Simulation summary

hybrid DFT (HSE06) predicts that a S substitutional (S_Si) in diamond cubic elemental silicon (charge +1, spin 1/2, about C3v symmetry, nucleus: Si with 4 Si at 2.36 to 2.37 Å, 8.06 Å from the atom with the most spin, mean of 3 alike) (remark: the isotropic part lacks core polarization) has a principal ²⁹Si hyperfine value (smallest in size) of -11.0 MHz, a principal ²⁹Si hyperfine value (middle in size) of -11.1 MHz and a principal ²⁹Si hyperfine value (largest in size) of -12.1 MHz. hybrid DFT (HSE06) predicts that Mn on Si's site in beta-Si3N4 (space group P63/m) (charge -2, spin 5/2, about Cs symmetry, nucleus: Si with 4 N at 1.64 to 1.75 Å, 3.1 Å from the atom with the most spin) (remark: the isotropic part lacks core polarization) has a principal ²⁹Si hyperfine value (smallest in size) of -2.07 MHz, a principal ²⁹Si hyperfine value (middle in size) of -2.20 MHz and a principal ²⁹Si hyperfine value (largest in size) of -3.48 MHz. hybrid DFT (HSE06) gives interstitial Si in 4H-SiC (space group P63mc) (4H polytype, charge -1, spin 1/2, about C1 symmetry, nucleus: Si with 2 C at 1.79 to 1.85 Å and 3 Si at 2.04 to 2.48 Å, part of the defect and with the most spin) (remark: this charge is never the stable one; the isotropic part lacks core polarization) a principal ²⁹Si hyperfine value (smallest in size) of -147 MHz, a principal ²⁹Si hyperfine value (middle in size) of -147 MHz and a principal ²⁹Si hyperfine value (largest in size) of -315 MHz. hybrid DFT (HSE06) gives a Ge–Ge defect pair (Ge_Si–Ge_Si) in alpha-quartz silicon(IV) oxide (space group P3221, trigonal) (charge -1, spin 1/2, about C1 symmetry, nucleus: Si with 4 O at 1.58 to 1.63 Å, 3.2 Å from the atom with the most spin) (remark: this charge is never the stable one; the isotropic part lacks core polarization) a principal ²⁹Si hyperfine value (smallest in size) of -19.2 MHz, a principal ²⁹Si hyperfine value (middle in size) of -19.3 MHz and a principal ²⁹Si hyperfine value (largest in size) of -22.4 MHz. hybrid DFT (HSE06) gives O on N's site next to a vacancy of N in Si2N2O (space group Cmc21) (charge +1, spin 1/2, about C1 symmetry, nucleus: Si with 1 O at 1.62 Å and 2 N at 1.71 to 1.73 Å, 3.31 Å from the atom with the most spin) (remark: this charge is never the stable one; the isotropic part lacks core polarization) a principal ²⁹Si hyperfine value (smallest in size) of -220 MHz, a principal ²⁹Si hyperfine value (middle in size) of -222 MHz and a principal ²⁹Si hyperfine value (largest in size) of -277 MHz.